Simulation summary

Task: estimate the DFT-r2SCAN result for CrGeMn$_2$Se$_6$ [R3].
Answer: plasma frequency 1.76 eV, rms Fermi velocity 3.19 ×10⁵ m/s, resistivity times mean free path 52.6 ×10⁻¹⁶ Ω m², lowest plasma frequency 1.70 eV, highest plasma frequency 1.87 eV and resistivity times mean free path along best axis 46.0 ×10⁻¹⁶ Ω m²